{"compound": "pristine monoclinic HfO₂(001)", "system": "F atom (bonded to Si, and to Hf of the surface; F-Si 1.69 Å, F-surface Hf 2.34 Å; one of 2 alike) of intact adsorbed SiF4, adsorption density 0.95 nm⁻²", "method": "r2SCAN ΔSCF on r2SCAN+rVV10 geometries", "remark": "its lab check passed, but had no case like this; the surface is metastable, as it has a lower form; at best metastable, as a reacted form is lower; a bond of the surface opens", "core-level F 1s binding energy (from the vacuum level of the adsorbate-free surface, calibrated to one measured line) [eV]": 692.06}
{"compound": "F/AlN(0001) at θ = 0.75 F per surface Al", "system": "surface F atom (bonded to Al; 0.1 Å below the adsorbate-free surface's top heavy atom; one of 2 alike) beside intact adsorbed CO, adsorption density 1.00 nm⁻²", "method": "PBEsol ΔSCF on r2SCAN+rVV10 geometries", "remark": "its lab check passed, but had no case like this; the slab has an unscreened polarization field; the slab's own field lowers the top's lines by roughly 0.55 eV against the substrate's; a bond of the surface opens", "core-level F 1s binding energy (from the vacuum level of the adsorbate-free surface, calibrated to one measured line) [eV]": 690.50}
{"compound": "fluorine-passivated Si(100)-2×1 surface with a single F on every dimer atom", "system": "surface F atom (bonded to Si of the adsorbate; level with the adsorbate-free surface's top heavy atom) beside reacted SiH3(NiPr2) (split into C6H16FNSi (with F from the slab, with no bond to the surface) and H (on Si)), adsorption density 0.85 nm⁻²", "method": "HSE06 ΔSCF on r2SCAN+rVV10 geometries", "remark": "its lab check passed, but had no case like this; other products may be lower", "core-level F 1s binding energy (from the vacuum level of the adsorbate-free surface, calibrated to one measured line) [eV]": 691.39}